Simulation summary

r²SCAN predicts that an O atom (bonded to 2 In and 1 Ga; 2.50 Å from the defect) at interstitial H (charge -1; as H on metal; nearest metals In at 1.9 Å, In at 2.2 Å, Ga at 2.6 Å, Ga at 2.6 Å and Zn at 2.8 Å) in InGaZnO4 in the amorphous phase (remark: such values missed their lab check; a learned potential made the glass; usually not the lowest form at this charge) has a NQCC C_Q for ¹⁷O of 4.57 MHz and a η (EFG) of 0.49.